First-principles data

We ran HSE06 on a Sn–Al defect pair (SnSi–AlSi) in quartz (silicon dioxide) in P3221 (charge 0, spin 1/2, about C1 symmetry, nucleus: Sn with 4 O at 1.89 to 1.98 Å, part of the defect, 1.98 Å from the atom with the most spin) (remark: HSE06, which gave the structure, may spread the hole too far; the isotropic part lacks core polarization) and found that its a_iso(¹¹⁹Sn) is 310 MHz and its anisotropic ¹¹⁹Sn hyperfine coupling constant b (A∥ = a + 2b) is 8.94 MHz.
When TiSi2 in P6222 (C40 structure, in tension along [10-10], other stresses relaxed) is calculated with RPBE (remark: not checked against measurements), the ε_eng at peak tensile stress is 13.6 %.
When a free-standing HfO2 slab (parent phase: polar orthorhombic Pca21, orientation: (011), cation layers: 8) (polar axis c, 1×2 cell, with 1 × (OH⁻ added on the positive face and H⁺ added on the negative face) per 74 Å² cell) is calculated with r2SCAN+rVV10 (remark: not checked against measurements; the bare film is only metastable; sensitive to the arrangement of H), the ionisation energy change ΔIE from the bare film (bulk band-edge reference, two-face average) is 0.49 eV.
We ran HSE06 on a C vacancy near the interface of SiO2 on the polar faces of 4H-SiC (model 3) (5.8 Å into the 4H-SiC from interface 2, the C face, (000-1), of 4H-SiC against SiO2, at a site bonded to 4 Si) (remark: one site in one model; shallow levels aren't counted) and found that its favored charge state with the Fermi energy at the 4H-SiC VBM is 2 e and its defect charge state with the Fermi level at the conduction band edge of 4H-SiC is -2 e.